Calculated properties

crystal, symmetry, system, theory, remark, result
TiWAl4, Amm2, -, DFT (PBE), -, a-axis lattice constant 4.049 angstrom; b lattice parameter 3.853 angstrom; c 11.96 angstrom
MgMnS2, Cm, -, SCAN, not the ground state, magnetic moment 1.25 μ_B/atom
ScZnInO4, R3m, "Ga substituting for Zn, 1 in 4", DFT-LDA, doubtful, M_tot per cell 0.109 μB; maximum atom-resolved spin moment 0.025 μB
PbCdSe2, "P4/mmm, No. 123", -, DFT (PBEsol), -, electronic DOS in a window of about ±0.4 eV centered on the Fermi energy 0.169 states/eV per atom